Simulation summary

RuHfSr₂O₆ in #87 by DFT (PBE) (remark: without LO-TO splitting) → highest-frequency Γ mode without LO–TO splitting 782 1/cm
CdPbSSe in #186 by DFT (PBE) (remark: without LO-TO splitting) → highest-frequency Γ mode without LO–TO splitting 209 1/cm
CoCuSi2 in Pmn21 by PET-OMat-S (machine-learned potential) (remark: doubtful: it relaxed to a cell whose proportions differ from the given one's by over 8%; without LO-TO splitting) → highest-frequency Γ mode without LO–TO splitting 395 1/cm
ordered Sn₀.₅Ge₀.₂₅Si₀.₂₅ in #160 by PET-OMat-S (machine-learned potential) (remark: without LO-TO splitting) → highest-frequency Γ mode without LO–TO splitting 322 1/cm
Al₃Ni₃Zr₂Hf in #38 by PET-OMat-S (machine-learned potential) (remark: without LO-TO splitting) → highest-frequency Γ mode without LO–TO splitting 328 1/cm
InSbSe₃ in #160 by PBE+D4 (remark: without LO-TO splitting) → highest-frequency Γ mode without LO–TO splitting 207 1/cm
NiFeSi₂ in #4 by DFT (PBE) (remark: without LO-TO splitting) → highest-frequency Γ mode without LO–TO splitting 441 1/cm
MgCaTe₂ in #156 by DFT (PBEsol) (remark: without LO-TO splitting) → highest-frequency Γ mode without LO–TO splitting 244 1/cm
TiHfMgO₅ in #12 by SevenNet-l3i5+D3(BJ) (machine-learned potential) (remark: without LO-TO splitting) → highest-frequency Γ mode without LO–TO splitting 752 1/cm
ordered InSe₀.₅S₀.₅ in #186 by PET-OMat-S+D3(BJ) (machine-learned potential) (remark: without LO-TO splitting) → highest-frequency Γ mode without LO–TO splitting 269 1/cm
CuInSSe in P3m1 by PET-MAD-S 1.6 (machine-learned potential) (remark: without LO-TO splitting) → highest-frequency Γ mode without LO–TO splitting 271 1/cm
Sc3In2N5 in I4/mmm by DFT (PBEsol) (remark: without LO-TO splitting) → highest-frequency Γ mode without LO–TO splitting 611 1/cm
TaNbRu2 in P4/mmm by DFT (PBE) (remark: without LO-TO splitting) → highest-frequency Γ mode without LO–TO splitting 199 1/cm
MoGeSi in #107 by DFT-LDA (remark: without LO-TO splitting) → highest-frequency Γ mode without LO–TO splitting 367 1/cm
SrBa₂Si₆ in #164 by PET-OMat-S (machine-learned potential) (remark: without LO-TO splitting) → highest-frequency Γ mode without LO–TO splitting 404 1/cm
TaCrC₂ in #166 by MACE-MPA-0 (machine-learned potential) (remark: without LO-TO splitting) → highest-frequency Γ mode without LO–TO splitting 600 1/cm
MoTa₂CN₂ in #38 by SevenNet-l3i5 (machine-learned potential) (remark: without LO-TO splitting) → highest-frequency Γ mode without LO–TO splitting 666 1/cm
Sc2InAlN4 in C2/m by DFT (PBE) (remark: without LO-TO splitting) → highest-frequency Γ mode without LO–TO splitting 635 1/cm
Bi₃SbSeTe₅ in #8 by PET-MAD-S 1.6 (machine-learned potential) (remark: without LO-TO splitting) → highest-frequency Γ mode without LO–TO splitting 164 1/cm
TiHfN in #65 by PET-OMat-S (machine-learned potential) (remark: without LO-TO splitting) → highest-frequency Γ mode without LO–TO splitting 574 1/cm
ordered Hg₀.₅Zn₀.₅Se in #156 by DFT (PBE) (remark: without LO-TO splitting) → highest-frequency Γ mode without LO–TO splitting 194 1/cm
Ru2RhCo2 in R3m by PET-OMat-S (machine-learned potential) (remark: without LO-TO splitting) → highest-frequency Γ mode without LO–TO splitting 243 1/cm
CoMnVTi in #99 by PET-OMat-S (machine-learned potential) (remark: without LO-TO splitting) → highest-frequency Γ mode without LO–TO splitting 348 1/cm
NiCu2Al in F-43m by EAM (force field) (remark: without LO-TO splitting) → highest-frequency Γ mode without LO–TO splitting 278 1/cm
B₄N₂PAs in #156 by DFT (PBE) (remark: without LO-TO splitting) → highest-frequency Γ mode without LO–TO splitting 962 1/cm
HfZrTiN3 in Imm2 by PET-OMat-S (machine-learned potential) (remark: without LO-TO splitting) → highest-frequency Γ mode without LO–TO splitting 554 1/cm
CuNiCo₃ in #44 by EAM (force field) (remark: without LO-TO splitting) → highest-frequency Γ mode without LO–TO splitting 299 1/cm
BeFeNiSi in F-43m by DFT (PBEsol) (remark: without LO-TO splitting) → highest-frequency Γ mode without LO–TO splitting 437 1/cm
ordered W₀.₅Mo₀.₅GeSi in #12 by PET-MAD-S 1.6 (machine-learned potential) (remark: without LO-TO splitting) → highest-frequency Γ mode without LO–TO splitting 372 1/cm
MoTiN₂ in #187 by SevenNet-l3i5 (machine-learned potential) (remark: without LO-TO splitting) → highest-frequency Γ mode without LO–TO splitting 610 1/cm
ordered In₀.₅Ga₀.₅Se in #160 by PET-MAD-S 1.6+D3(BJ) (machine-learned potential) (remark: without LO-TO splitting) → highest-frequency Γ mode without LO–TO splitting 269 1/cm
Hf₃C₂N in #139 by DFT (PBEsol) (remark: without LO-TO splitting) → highest-frequency Γ mode without LO–TO splitting 630 1/cm